Calculated properties

Crystal, Space group, System, Theory, Remark, Result
rutile tin dioxide, "P4_2/mnm, No. 136", "substitutional Au impurity at the Sn site (AuSn), charge 0, spin 1/2, about C2h symmetry, nucleus: Sn with 6 O at 2.01 to 2.07 Å, 3.22 Å from the atom with the most spin, mean of 2 alike", PBEsol on HSE06 geometries, the isotropic part lacks core polarization, isotropic ¹¹⁹Sn hyperfine coupling a 104 MHz; axial ¹¹⁹Sn hyperfine coupling b (A∥ = a + 2b) -8.16 MHz
aluminum (Al), "Fm-3m, No. 225", "atomic chlorine adsorbed on the (111) surface, vicinal (332) face without reconstruction, 13.1 Å terraces separated by close-packed B ledges (triangular microfacets), one chlorine atom per 8.5 Å of ledge, Cl sitting at the centre of the terrace and bonding to 2 of its Al atoms", GGA-PBEsol, -, height above the unrelaxed terrace 2.16 Å; shortest Cl-Al distance 2.47 Å
CaO, Fm-3m, "in shear on (110) along [1-10], other stresses relaxed", GGA-PBEsol, the same calculation in r2SCAN missed its lab check; in r2SCAN an instability sets in before the peak, ideal shear strength (first peak of the true stress) 11.9 GPa
Al3Os2, "I4/mmm, No. 139", "free-standing (101) nanofilm (thickness 1.27 nm), atomic layers: 21, termination: Al on both faces, as-cut spacing to next Al layer: 0.59 Å", r2SCAN meta-GGA, "magnetic here, unlike the bulk, perhaps spuriously", relaxed interlayer spacing (layers 1 and 2 from the top) 0.305 Å; relaxed interlayer spacing (layers 2 and 3 from the top) 0.596 Å; relaxed interlayer spacing (layers 3 and 4 from the top) 0.535 Å
bixbyite indium oxide, "Ia-3, No. 206", "Ga–Si defect pair (GaIn–SiIn), charge +1, C1 symmetry, atom: the defect's Si, with 4 O as neighbours", r2SCAN meta-GGA, -, "single-atom (Einstein) wavenumber (stiffest axis, with all other atoms held) 581 cm-1; single-atom (Einstein) wavenumber (middle axis, with all other atoms held) 561 cm-1; single-atom (Einstein) wavenumber (softest axis, with all other atoms held) 523 cm-1"
orthorhombic Pmc2₁ MgZnO2 with F at 2.6×10²¹ cm⁻³ on 6.25% of O sites, -, "ordered alloy, periodic array of neutral dopants, site beside 2 Mg and 2 Zn, at the undoped r2SCAN lattice, site symmetry m, no spin-orbit coupling", r2SCAN meta-GGA, "not checked against measurements; another form is close in energy, and other methods may prefer it", "dopant scattering potential for electrons (rms matrix element times cell volume, between states 0.96 Å⁻¹ apart and 1.88 eV from the band edge) 23 eV Å³"
gas-phase dissociation Mg(EtCp)F → MgF + EtCp, -, -, B2GP-PLYP-D3(BJ)//ωB97X-D3(BJ), not checked against measurements, bond dissociation energy at 0 K 3.46 eV
"OH-covered monoclinic HfO2(-111) (2.3 terminal OH nm⁻², 2.3 bridging OH nm⁻²)", -, "band of the antisymmetric Mo-O stretch of O bonded to Hf and Mo (2 modes per cell) at the reacting site before the step O-H* + O-MoO2Cl* → (O)2MoO2* + HCl (earlier: MoO2Cl2 binds at O-H and loses Cl as HCl), supercell cross-section 1.3 nm²", r²SCAN+rVV10, "not checked against measurements; other bonds also changed, which the equation doesn't show", "infrared intensity (per cell, field normal to the surface) 43 km/mol"
ZnMgSe2, "P-4m2, No. 115", "substitutional Rh impurity at the Zn site (RhZn), ordered alloy, under the most favorable growth conditions for the defect, Δμ_Rh = -0.05 eV and Δμ_Zn = -0.82 eV relative to the elemental phases", r²SCAN+rVV10 with HSE06 band edges, not checked against measurements, formation energy with Fermi level at valence band top (charge +2) 0.96 eV; formation energy with Fermi level at valence band top (charge +1) 1.13 eV; formation energy with Fermi level at valence band top (charge 0) 1.84 eV; formation energy with Fermi level at valence band top (charge -1) 4.09 eV; formation energy with Fermi level at valence band top (charge -2) 7.41 eV; formation energy with Fermi level in mid gap 1.84 eV
amorphous InGaZnO4 surface with 6.9 OH groups per nm², -, "band of the Ti-Cl stretch of Cl bonded to Ti (mixed with the Ti-O stretch of OH bonded to Ga and Ti; the higher in wavenumber of 2 such; one mode per cell) at the reacting site after the step O-H* + TiCl4 → O-TiCl3* + HCl, supercell cross-section 1.2 nm²", rev-vdW-DF2, "such values missed their lab check in r2SCAN+rVV10; one small patch, and a learned potential made the glass; the product may have lower forms", harmonic wavenumber 404 cm-1
zinc-blende aluminum antimonide, -, substitutional K impurity at the Al site (KAl), HSE06 hybrid DFT, a further charge may be stable, highest stable charge 0.00 e; lowest stable charge -2 e
reaction of aqueous HF with SiH(SiH3)F-H (a cluster model of silicon) that breaks the Si-H bond, -, "associative pathway, 3 additional explicit waters, etchant concentration 1 mol/L", PBE0-D3(BJ)/SMD//B3LYP-D4, this method missed its lab check, "Gibbs energy barrier at 25 °C (largest rise from the reactants or any minimum reached first) 51.4 kJ/mol; log10 of the Eyring rate per bond in s⁻¹ (25 °C, 1 mol/L of etchant) 3.8"
"indium gallium oxide (amorphous, 2 In per 1 Ga)", -, "Ga atom (bonded to 6 O; to 5 O without the defect; 3.41 Å from the defect) at an O vacancy (charge +2; the missing O was bonded to 2 In and 1 Ga; nearest metals Ga at 2.0 Å, In at 2.2 Å, In at 2.6 Å, In at 3.0 Å and Ga at 3.4 Å)", r2SCAN meta-GGA, "not checked against measurements; a learned potential made the glass; without the cell's charged background, about 0.2 eV higher per unit of positive charge; with the core hole its sign may differ", initial-state Ga 1s binding-energy shift (relative to its element's mean in the defect-free film) -0.06 eV; initial-state Ga 1s binding-energy shift (relative to the same atom without the defect) -0.05 eV
otherwise clean GaAs(110), -, "reaction H* + H* → H2(g) (recombinative desorption) at two bonded surface atoms (Ga-H and Bi-H), 1.35 nm² cell", transition-state theory on rev-vdW-DF2//r²SCAN+rVV10, r2SCAN+rVV10 missed its lab check on barriers, log10 of the rate constant of crossing the barrier in s⁻¹ (400 °C) 8.5; log10 of the rate constant of crossing the barrier in s⁻¹ (550 °C) 9.3; log10 of the rate constant of crossing the barrier in s⁻¹ (700 °C) 9.8
bilayer of H-WSTe (S-W-Te from the bottom) midway between AbA BcB and AbA CaC stacking, -, "sites labeled bottom to top, uppercase for anions and lowercase for cations", HSE06-D3(BJ) on r²SCAN+rVV10 geometries, "not checked against measurements; sensitive to the layer spacing, which this method didn't relax", energy relative to AbA BcB stacking 44.97 meV per unit cell
beta-silicon nitride, -, "C–Hf defect pair (CSi–HfSi), spin-polarized, total moment 1 μB at charge state +1 and 0 μB at charge state 0, not the lowest-energy structure but a metastable one at charge state +1", DD-r²SCAN, from an extrapolated curve; such values missed their lab check, "relaxation energy (charge +1, from the geometry of charge 0) 0.89 eV; Huang Rhys factor (charge +1, from the geometry of charge 0) 23"